Simulation summary

cubic Y₂O₃ (Ia3̄, #206), Se-on-O substitution, atoms exchanged with reservoirs of the pure elements
functional: HSE06
remark: not checked against measurements
defect formation energy E^f for a mid-gap Fermi level: 4.88 eV
ground-state defect charge for E_F − E_V = E_g/2: 0.00 e
formation energy at the VBM for charge state +4: -1.25 eV
formation energy at the VBM for charge state +2: 1.02 eV
formation energy at the VBM for charge state 0: 4.88 eV

clean (111) surface of iridium, C atom (bonded to H and 2 C, and to Ir of the surface; one of 2 alike) of intact adsorbed MgCp2, at a coverage of 0.98/nm²
functional: PBEsol ΔSCF on r²SCAN+rVV10 geometries
remark: not checked against measurements; partly dissociated, with a bond stretched by over 18%
core-level C 1s binding-energy shift (relative to C bonded to H, 2 C and Mg in gaseous MgCp2, after adding the adsorbate-free surface's work function): -0.37 eV

solution-phase reaction HCl + In(OH)₂(OInF₂(H₂O))(H₂O) → InF₂Cl(H₂O) + In(OH)₃(H₂O) (H2O solvent), undissociated solutes at 1 mol L⁻¹ in pure water, no explicit solvent molecules
functional: LC-ωPBE-D3(BJ)/SMD//B3LYP-D4
remark: checked against only a few measurements
Δ_rG(25 °C): -35.0 kJ/mol

Ga(C₂H₅)₃ + HI → Ga(C₂H₅)₂I + C₂H₆ (gas-phase protonolysis)
functional: ωB97X-D3(BJ)
entropy of reaction at 298 K and 1 bar: -0.2 J/(mol K)
zero-point vibrational energy contribution to the heat of reaction: 16.5 kJ/mol

amorphous Ga-Zn oxide (Ga:Zn = 5:1), Ga atom (with a share of the trapped electrons; neighbours O at 1.89, 1.90, 1.95 and 2.10 Å; nearest metal Ga at 2.38 Å; 1.45 Å from the defect) at an O vacancy holding one H (charge -1; as H on metal; the missing O was bonded to 2 Ga and 2 Zn; nearest metals Ga at 1.4 Å, Ga at 1.7 Å, Ga at 2.1 Å, Ga at 3.0 Å and Ga at 3.6 Å)
functional: LAK on r²SCAN geometries
remark: such values missed their lab check; a learned potential made the glass; metals trap two of the electrons, and in HSE06 such forms are almost never as stable as charge +1; the sign means little, as η is near 1
⁷¹Ga quadrupolar coupling constant C_Q: -13.8 MHz
electric field gradient asymmetry parameter: 0.84

α-cristobalite SiO₂(101) slab terminated with NH₂ at 4.9 groups/nm², reaction N-H* + HfCl4 → N-HfCl3* + HCl, supercell area of 1.63 nm²
functional: rev-vdW-DF2//r²SCAN+rVV10
remark: not checked against measurements; the slab has a lower form; the surface is metastable, as it has a lower form
reaction energy with the products still adsorbed, referenced to the separated reactants: -0.36 eV
energy of the separated products relative to the separated reactants: -0.07 eV
ΔE_des (gaseous product): 0.28 eV

CF₃⁻ + CF₂Cl fragmentation channel in DEA to gaseous C₂F₅Cl, parent molecule: chloropentafluoroethane
functional: PBE0-D3(BJ)//ωB97X-D3(BJ)
remark: not checked against measurements
E_th (thermochemical, 0 K): 2.20 eV

gas-phase dissociative electron attachment e⁻ + GaMe2(Me-amd) → GaMe2 + Me-amd⁻, Me-amd: N,N'-dimethylacetamidinato
functional: B2GP-PLYP-D3(BJ)//ωB97X-D3(BJ)
remark: not checked against measurements
E_th (thermochemical, 0 K): 2.58 eV

the reaction WOCl4* + Si* → WOCl3* + SiCl* on Si-terminated tetragonal WSi2(112)
functional: rev-vdW-DF2
remark: this method missed its lab check; the saddle has no imaginary mode on a rigid slab; the barrier may be far too high, as the path may not begin at the reactant's lowest pose
activation energy relative to the separately adsorbed reactants: 0.46 eV

MoH2Cp adsorbed on Mo(111)
functional: RPBE//rev-vdW-DF2
remark: the same calculation in rev-vdW-DF2 missed its lab check
energy of formation from Mo(s), CH₄(g) and H₂(g): 4.04 eV

CaSi₂ (R3̄m, #166), off-stoichiometric, +0.2 at.% Ca
functional: PBEsol + transition-state theory with r²SCAN vibrations
remark: the same calculation in r2SCAN missed its lab check on diffusion in compounds; a lower path may exist
E_a(Si, ⊥ c, 300 °C) for net transport, non-tracer: 0.35 eV
log10[D_Si (cm² s⁻¹)] for net mass transport, not tracer diffusion, at 100 °C, ⊥ c: -7.5
log10[D_Si (cm² s⁻¹)] for net mass transport, not tracer diffusion, at 300 °C, ⊥ c: -5.7
log10[D_Si (cm² s⁻¹)] for net mass transport, not tracer diffusion, at 400 °C, ⊥ c: -5.3

gas-phase reaction Hf(NMe2)4(PH3) → Hf(NMe2)4 + PH3
functional: ωB97M-V//PBE0-D3(BJ)
remark: not checked against measurements
bond dissociation enthalpy, ΔH_298: 15.6 kJ/mol
Gibbs free energy change of the reaction at 298 K and 1 bar: -30 kJ/mol
Gibbs free energy change of the reaction at 500 K and 1 bar: -62 kJ/mol
Gibbs free energy change of the reaction at 700 K and 1 bar: -92 kJ/mol

the reaction HI* → H* + I* on Hf/N-terminated HfN(100)
functional: harmonic transition-state theory on optB88-vdW//rev-vdW-DF2
remark: the same calculation in rev-vdW-DF2 missed its lab check on barriers; the program warned about an electronic state; probably too high; no saddle, as the path falls straight to the products; a reactant or product has no intact minimum
log₁₀(k_−1/s⁻¹), reverse step, per site with θ = 1 for each reacting adsorbate, T = 300 °C: -7.7

low-density non-crystalline InGaZnO₄ (mass density 5.24 g/cm³), metal with a share of the trapped electrons at interstitial H (charge -1; with two electrons trapped on metals)
functional: HSE06 on r²SCAN geometries
remark: such values missed their lab check; a learned potential made the glass; some sites may ionize in a larger cell; most sites include a lasting rearrangement of the glass; most sites are probably less stable than at charge +1
arithmetic mean of the unsigned ⁶⁷Zn quadrupole couplings C_Q (eQV_zz/h) at 4 such zinc sites: 24.1 MHz
smallest absolute ⁶⁷Zn quadrupole coupling constant C_Q among 4 sites occupied by Zn: 11.0 MHz
max abs(C_Q) of ⁶⁷Zn over 4 sites where the atom is Zn: 42.3 MHz
standard deviation (1σ) of the magnitude of the ⁶⁷Zn quadrupolar coupling constant C_Q over 4 Zn sites: 13.1 MHz

bare Cu(111), reaction [C4H4N]* + HfCp(NMe2)3 → NMe2* + [C4H4N]Hf(C5H5)(NMe2)2* (HfCp(NMe2)3 = (cyclopentadienyl)tris(dimethylamido)hafnium) at a full inhibitor layer of pyrrole (bound by pyrrole → C4H4N* + ½ H2; 4.0 per nm²), less one molecule per cell,, 1.48 nm² cell, gas at 10 Pa
functional: transition-state theory on rev-vdW-DF2//r²SCAN+rVV10
remark: not checked against measurements; from a constrained structure, not a true saddle; with estimated vibrations
log10 of the surface reaction rate constant relative to the adsorbed state, k in s⁻¹, T = 250 °C: 5.4

near-interface V_O, amorphous HfO₂ on 1L WSe₂, 3.2 Å into the amorphous HfO2 from interface 1, total charge +1, reaction: H in the O vacancy → the vacancy + H on a nearby anion
functional: HISS
remark: one path at one site in one model; not checked against measurements
energy barrier from the initial state to the transition state: 2.19 eV
activation energy of the reverse reaction: 0.20 eV
energy of reaction (final minus initial state): 1.99 eV

a shorted capacitor of wurtzite GaN (0001) between Hf-ended HfN(111) electrodes, 8 cation planes thick, rock-salt HfN strained to fit the film, single domain, planes counted from the interface that the polarization points away from
functional: r²SCAN+rVV10
remark: not checked against measurements; an interface reacted
out-of-plane polar cation–anion displacement in cation layer 1: 2.07 Å
out-of-plane polar cation–anion displacement in cation layer 2: 0.60 Å
out-of-plane polar cation–anion displacement in cation layer 3: 0.62 Å
out-of-plane polar cation–anion displacement in cation layer 4: 0.62 Å
out-of-plane polar cation–anion displacement in cation layer 5: 0.62 Å
out-of-plane polar cation–anion displacement in cation layer 6: 0.62 Å

clean Si(111)-2×2 with adatoms, band of the symmetric Si-H stretch of SiH2 bonded to Cl and Si (one mode per cell) at the reacting site after the step SiH2Cl2(g) → SiH2Cl* + Cl* (at an adatom and the nearest rest atom (bare Si and bare Si)), simulation cell of 1.5 nm²
functional: PBEsol
remark: not checked against measurements; the product may have lower forms
IR intensity per cell from the dynamic dipole normal to the surface: 4.6 km/mol

near-interface Al_Si defect on a Si DB site (three N neighbors) in the SiO₂/Si₃N₄ stack, at a depth of 2.0 Å in amorphous Si₃N₄ from interface 1
functional: r2SCAN
remark: one site in one model; the same calculation in HSE06 missed its lab check
0/-1 CTL referenced to the VBM of amorphous Si₃N₄: 2.47 eV

CCO adsorbed on Ru(0001) precovered with 13.8 O per nm², 1.02 nm² cell
functional: RPBE//rev-vdW-DF2
remark: the same calculation in rev-vdW-DF2 missed its lab check on clean surfaces
ΔE_form with CH₄, H₂O and H₂ gases as the energy reference: 5.13 eV
change in adsorption energy relative to the clean surface (positive = weaker binding): 2.01 eV

neutral O atom interacting with a neutral Tc atom in vacuum, lowest-energy state found, with respect to the isolated atoms
functional: scalar-relativistic CCSD(T)
remark: not checked against measurements
energy relative to the separated atoms at R = 0.7 Å: 209.5 eV
energy relative to the separated atoms at R = 0.8 Å: 113.6 eV
energy relative to the separated atoms at R = 0.9 Å: 61.76 eV
energy relative to the separated atoms at R = 1 Å: 32.97 eV
energy relative to the separated atoms at R = 1.1 Å: 16.41 eV
energy relative to the separated atoms at R = 1.2 Å: 6.643 eV

an isolated pair of neutral Be and Sb atoms, lowest electronic state found, spin-unrestricted
functional: scalar-relativistic r²SCAN
number of unpaired electrons (n_α − n_β) at r = 0.4 Å: 1
number of unpaired electrons (n_α − n_β) at r = 0.45 Å: 1
number of unpaired electrons (n_α − n_β) at r = 0.5 Å: 1
number of unpaired electrons (n_α − n_β) at r = 0.6 Å: 1
number of unpaired electrons (n_α − n_β) at r = 0.7 Å: 1
number of unpaired electrons (n_α − n_β) at r = 0.8 Å: 1

neutral P atom interacting with a neutral Zn atom in vacuum, lowest-energy electronic solution found, head-on encounter, energy as E_CM
functional: scalar-relativistic LDA
remark: not checked against measurements
minimum internuclear distance at a collision energy of 1 eV: 1.724 Å
minimum internuclear distance at a collision energy of 3 eV: 1.606 Å
minimum internuclear distance at a collision energy of 10 eV: 1.402 Å
minimum internuclear distance at a collision energy of 30 eV: 1.163 Å
minimum internuclear distance at a collision energy of 100 eV: 0.895 Å
minimum internuclear distance at a collision energy of 300 eV: 0.688 Å

gas-phase reaction Al(CH3CH(CH3)O)(CH3)2 + Si(OH)(NH2)3 → Al(CH3CH(CH3)O)(OSi(NH2)3)(CH3) + CH4, second reactant: a molecular model of a silanol on nitride; surface modeled: silicon nitride
functional: ωB97X-D3(BJ)
remark: the new group bends back onto the metal, which a surface may not allow
interatomic distance R(Al-O) of the newly created bond in the first product: 1.79 Å
BO_Mayer(Al–O) of the new bond in product 1: 0.87
first product's Hirshfeld charge on aluminum: 0.52 e

Fe_i in amorphous SiO₂, total charge +1, sample mean over the set of cells
functional: r2SCAN
remark: this method missed its lab check; a learned potential made the glass
barrier for 10 Å migration out of its deepest site: 0.64 eV

gas-phase dissociative ionization e⁻ + MgMe(NH2) → Mg(NH2)⁺ + CH3 + 2 e⁻
functional: r²SCAN-D4//ωB97X-D3(BJ)
remark: not checked against measurements
E_th (thermochemical, 0 K): 9.65 eV

SiCl3CH2CHCH2 adsorbed on Si-terminated IrSi(011) (axes b < a < c)
functional: detailed balance with unit sticking on rev-vdW-DF2
remark: this method missed its lab check on binding energies
log10 k_des(200 °C) in s⁻¹: 5.9
log10 k_des(300 °C) in s⁻¹: 8.2
log10 k_des(400 °C) in s⁻¹: 9.8

CH2C(CH2)NC adsorbed on Ni-terminated δ-Ni2Si(100) (axes b < a < c)
functional: rev-vdW-DF2
shortest C–Ni bond length between adsorbate and surface: 1.78 Å
longest intra-adsorbate C-N bond length: 1.41 Å
longest intra-adsorbate C-C bond length: 1.46 Å
longest intra-adsorbate C-H bond length: 1.10 Å

regular Si–O bond near the interface between amorphous SiO₂ and amorphous HfO₂ on top of it, 1.3 Å into the amorphous SiO2 from interface 1, total charge 0, reaction: Si-O + H2O → Si-OH + H-O
functional: HSE06
remark: one path at one site in one model; not checked against measurements
energy of the initial state with respect to the neutral site plus free H₂O: -0.30 eV
relative energy of the transition state (zero: separated neutral site and H₂O gas molecule): 3.51 eV
energy change from the isolated neutral site and gaseous H₂O to the final state: 2.52 eV

P42/nmc-phase Hf₀.₅Zr₀.₅O₂ whose cation sites are 12.5% Sc and whose O sites are 3.12% vacant, the vacancies compensating the dopant, cell and ions relaxed to zero stress, single Hf₁₄Zr₁₄Sc₄O₆₂ SQS cell
functional: r2SCAN
remark: not checked against measurements; the tetragonal cell is distorted, and is tetragonal only on average
orientationally averaged ε_∞: 4.81

an isolated pair of neutral Ca and Ta atoms, lowest electronic state found, relative to the separate atoms
functional: scalar-relativistic ωB97M-V
remark: not checked against measurements
energy relative to the separated atoms at R = 0.7 Å: 613.3 eV
energy relative to the separated atoms at R = 0.8 Å: 367.3 eV
energy relative to the separated atoms at R = 0.9 Å: 225.7 eV

monoclinic ZrO₂ (P2₁/c, #14), Caᵢ migration, path: the lowest for long-range travel within one plane, charge +2
functional: r2SCAN
remark: a rival form or path lies close; not checked against measurements
migration volume ΔV_m = ∂E_m/∂P: 6.8 Å^3
biaxial strain sensitivity of the activation energy for migration, (001) plane, tension positive: -9 meV/%
strain derivative of the migration barrier for uniaxial stress along [100] (tensile strain positive): -17 meV/%